Computed values

Q: What does PET-OMat-S+D3(BJ) (machine-learned potential) give for ordered GaTe₀.₅Se₀.₅ (P6̄m2, hexagonal)?
A: The C44 is 9.37 GPa and the VRH Poisson's ratio is 0.257.

Q: What does SevenNet-l3i5+D3(BJ) (machine-learned potential) give for SbICl₆ (P4̄2₁m, tetragonal)?
A: The C44 is 1.40 GPa and the VRH Poisson's ratio is 0.362.

Task: estimate the r2SCAN meta-GGA result for Hg₃BeTe₄ (R3m, rhombohedral).
Answer: C44 14.75 GPa, VRH Poisson's ratio 0.340, polycrystalline longitudinal sound velocity 2.968 km/s, transverse sound velocity v_t of the polycrystalline aggregate 1.461 km/s and elastic Debye temperature θ_D 153.4 K

Task: estimate the r2SCAN meta-GGA result for WZnGa₂ (I4̄m2, tetragonal) (remark: doubtful: differences from other cells or methods may come from unequal k-meshes, smearings or other settings).
Answer: C44 98.89 GPa

Task: estimate the SevenNet-0 (machine-learned potential) result for Ti2V3Rh (R-3m) (on the lattice of Hf2V3Rh).
Answer: C44 18.03 GPa, VRH Poisson's ratio 0.409, polycrystalline longitudinal sound velocity 4.909 km/s, transverse sound velocity v_t of the polycrystalline aggregate 1.928 km/s and elastic Debye temperature θ_D 255.4 K

Q: What does MACE-MPA-0 (machine-learned potential) give for Ag₂CoSiTe₄ (I4̄2m, tetragonal)?
A: The C44 is 16.94 GPa, the VRH Poisson's ratio is 0.350, the polycrystalline longitudinal sound velocity is 3.173 km/s, the transverse sound velocity v_t of the polycrystalline aggregate is 1.522 km/s and the elastic Debye temperature θ_D is 165.8 K.

Q: What does PET-MAD-S 1.6 (machine-learned potential) give for V2GaC (R-3m)?
A: The C44 is 104.2 GPa, the VRH Poisson's ratio is 0.219, the polycrystalline longitudinal sound velocity is 6.687 km/s, the transverse sound velocity v_t of the polycrystalline aggregate is 4.013 km/s and the elastic Debye temperature θ_D is 579.3 K.

Task: estimate the PET-OMat-S (machine-learned potential) result for HgS (I-4m2).
Answer: C44 26.50 GPa, VRH Poisson's ratio 0.335, polycrystalline longitudinal sound velocity 3.130 km/s, transverse sound velocity v_t of the polycrystalline aggregate 1.559 km/s and elastic Debye temperature θ_D 173.6 K
Experimentally, HgS (cinnabar, P3121) has a longitudinal speed of sound of 2.4 km/s and a transverse speed of sound of 1.27 km/s. Experimentally, HgS (phase not stated) has a Debye temperature of 152 K (calorimetric, extrapolated to 0 K).

Task: estimate the SevenNet-0 (machine-learned potential) result for Ta₅BSn₃ (P6₃/mcm, hexagonal).
Answer: C44 24.29 GPa, VRH Poisson's ratio 0.437, polycrystalline longitudinal sound velocity 3.369 km/s, transverse sound velocity v_t of the polycrystalline aggregate 1.124 km/s and elastic Debye temperature θ_D 145.4 K

Q: What does SevenNet-0 (machine-learned potential) give for NbNi8 (I4/mmm)?
A: The C44 is 96.24 GPa, the VRH Poisson's ratio is 0.342, the polycrystalline longitudinal sound velocity is 5.801 km/s, the transverse sound velocity v_t of the polycrystalline aggregate is 2.844 km/s and the elastic Debye temperature θ_D is 422.3 K.

Q: What does MACE-MPA-0 (machine-learned potential) give for Ti₅Ge₃C (P6₃/mcm, hexagonal)?
A: The C44 is 94.94 GPa, the VRH Poisson's ratio is 0.258, the polycrystalline longitudinal sound velocity is 6.830 km/s, the transverse sound velocity v_t of the polycrystalline aggregate is 3.899 km/s and the elastic Debye temperature θ_D is 529.5 K.

Q: What does SevenNet-l3i5 (machine-learned potential) give for RbTmSe₂ (R3̄m, rhombohedral)?
A: The C44 is 18.87 GPa, the VRH Poisson's ratio is 0.255, the polycrystalline longitudinal sound velocity is 3.345 km/s, the transverse sound velocity v_t of the polycrystalline aggregate is 1.917 km/s and the elastic Debye temperature θ_D is 202.9 K.

Task: estimate the PET-OMat-S+D3(BJ) (machine-learned potential) result for Cd₇S₂Se₂Te₃ (R3m, rhombohedral).
Answer: C44 10.82 GPa, VRH Poisson's ratio 0.369, polycrystalline longitudinal sound velocity 3.419 km/s, transverse sound velocity v_t of the polycrystalline aggregate 1.557 km/s and elastic Debye temperature θ_D 168.0 K

Task: estimate the GGA-PBEsol result for WNi₇ (Fm3̄m, cubic) (remark: doubtful).
Answer: C44 147.8 GPa, VRH Poisson's ratio 0.309, polycrystalline longitudinal sound velocity 5.869 km/s, transverse sound velocity v_t of the polycrystalline aggregate 3.083 km/s and elastic Debye temperature θ_D 461.7 K

Task: estimate the SevenNet-0 (machine-learned potential) result for CoRu₂Cu (P4/mmm, tetragonal).
Answer: C44 27.79 GPa, VRH Poisson's ratio 0.461, polycrystalline longitudinal sound velocity 4.463 km/s, transverse sound velocity v_t of the polycrystalline aggregate 1.197 km/s and elastic Debye temperature θ_D 173.8 K

Task: estimate the MACE-MPA-0 (machine-learned potential) result for Ga₅Al₂P₃Sb₄ (R3m, rhombohedral).
Answer: C44 26.40 GPa, VRH Poisson's ratio 0.290, hardness (Vickers, empirical estimate) 4.355 GPa, polycrystalline longitudinal sound velocity 4.640 km/s, transverse sound velocity v_t of the polycrystalline aggregate 2.521 km/s and elastic Debye temperature θ_D 283.8 K